Task: estimate the ωB97X-D3(BJ) result for gaseous GeI⁺ (singlet, cation of: iodogermylidyne radical).
Answer: Ge–I distance 2.371 Å